Simulation summary

Ce2N2Se [P-3m1], (10-11) surface, 9.1 Å film
functional: r²SCAN+D3(BJ)-ATM
ionization potential: 2.71 eV

Cu2MoSe4 [No. 121], 2D slab, 2 layers thick
functional: rVV10
ionization potential: 5.33 eV